1. Ti4Rh7Si6 (No. 229): linear response in r2SCAN electron-phonon coupling λ 0.32
2. V3Cr2B6 (No. 65): linear response in r2SCAN electron-phonon coupling λ 0.39
3. Nb2Ge (No. 140), spin-orbit: if heavy: linear response in r2SCAN electron-phonon coupling λ 0.72
4. Heusler Cu2ZrAl (Fm-3m): linear response in r2SCAN electron-phonon coupling λ 0.38
5. rock-salt ZrAs: linear response in PBEsol electron-phonon coupling λ 0.77
6. ScPt2Si (No. 62): linear response in PBEsol electron-phonon coupling λ 0.311
7. Sc2TiN3 (No. 71): linear response in r2SCAN electron-phonon coupling λ 0.40
8. Sc2MgO (No. 166): linear response in r2SCAN electron-phonon coupling λ 0.419
9. Nd2Zn2Ga3 (No. 63), spin-orbit: if heavy: linear response in r2SCAN electron-phonon coupling λ 0.58
10. LiAu3Cd (C2/c): linear response in r2SCAN electron-phonon coupling λ 0.35
11. RbAg3Al2 (No. 63): linear response in r2SCAN electron-phonon coupling λ 0.25
12. Li2Pd3Au7 (Fmmm): linear response in r2SCAN electron-phonon coupling λ 0.16
13. Sc3GeS2 (No. 71): linear response in r2SCAN electron-phonon coupling λ 0.24
14. Y3C (No. 71): linear response in r2SCAN electron-phonon coupling λ 0.67
15. ScTi2N3 (P-3m1): linear response in r2SCAN electron-phonon coupling λ 0.58
16. Cu7Ge3 (No. 12): linear response in r2SCAN electron-phonon coupling λ 0.39
17. Nd5AsSe4 (No. 71), spin-orbit: if heavy: linear response in r2SCAN electron-phonon coupling λ 0.57
18. β-NiGa, spin-orbit: if heavy: linear response in r2SCAN electron-phonon coupling λ 0.48
19. ZrGe2 (Cmcm): linear response in PBEsol electron-phonon coupling λ 0.30
20. Ga2S (No. 164): linear response in r2SCAN electron-phonon coupling λ 0.85
21. Hf4GaC2 (No. 63): linear response in r2SCAN electron-phonon coupling λ 0.39
22. Nb4SiC3 MAX phase: linear response in r2SCAN electron-phonon coupling λ 0.82
23. Sr2ZnAl (Amm2), spin-orbit: if heavy: linear response in r2SCAN electron-phonon coupling λ 0.35
24. Al12Si (No. 204): linear response in r2SCAN electron-phonon coupling λ 0.52